## BaVN$_3$(100) surface in Cmcm, #63, film 8.5 angstroms in thickness
PBEsol+DMFT results
calculated bandgap: 0.00 eV